A neutral Ga-on-Al antisite (site 1 of 3) in InGaAl3P5 (Cm) (30-atom cell) was studied in evGW0@r2SCAN, where its calculated widest DOS gap near the Fermi level EF equals 1.757 eV and its calculated energy gap between occupied and unoccupied states equals 1.757 eV.
Within DFT (PBEsol), neutral v_Au (11-fold site) in orthorhombic Au4AgCu2 (Pbam) (cell size N_atoms = 28) is found to have an electronic DOS in a window of about ±0.4 eV centered on the Fermi energy of 0.299 states/eV per atom.
Within DFT (LDA), neutral v_Cu (7-fold site) in monoclinic Ca3Cu7Zn2 (C2/m) (relative to the pure elements, supercell of 36 atoms) (remark: doubtful: it includes the strain energy of another functional's geometry) is found to have a defect formation enthalpy ΔHf of 1.02 eV.
Within DFT (PBEsol), orthorhombic MgIrP (Pnma) is found to have an electronic DOS in a window of about ±0.4 eV centered on the Fermi energy of 0.330 states/eV per atom, a modulus of rigidity (Hill average) of 61.31 GPa, a Hill Young's modulus EH of 162.8 GPa, a VRH Poisson's ratio of 0.328, a longitudinal sound velocity vl (polycrystalline) of 5.073 km/s and an aggregate shear-wave velocity VS of 2.566 km/s.
Within hybrid DFT (HSE06), Hf_Ti in epsilon-Ti2N (P4_2/mnm) (with 25% hafnium) is found to have an electronic DOS in a window of about ±0.4 eV centered on the Fermi energy of 0.349 states/eV per atom.
Within DFT (r2SCAN), trigonal GeSi11 (P31m) is found to have a calculated widest DOS gap near the Fermi level EF of 0.602 eV and a calculated energy gap between occupied and unoccupied states of 0.602 eV.
Within DFT (PBEsol), tetragonal HfTiTaPd(110) surface (P4mm) (11.4 Å thin film) is found to have an electron work function of 4.19 eV.
A sheet of TeSeF (P-1) (2 layers) was studied in SevenNet-0+D3(BJ) (machine-learned potential), where its cleavage energy equals 0.45 J/m2.